First-principles data

Compound	Space group	System	Functional	Result
Nb2FeGa3	P6_3/mmc	-	DFT-r2SCAN	DOS within ~0.4 eV of EF 0.441 states/eV per atom; spin polarization near the Fermi level -24.09 %; largest local spin magnetic moment μ_spin 2.067 μ_B
rock-salt lanthanum monoantimonide	-	neutral lanthanum vacancy (V(La)), simulation box of 32 atoms	DFT-r2SCAN	DOS within ~0.4 eV of EF 0.401 states/eV per atom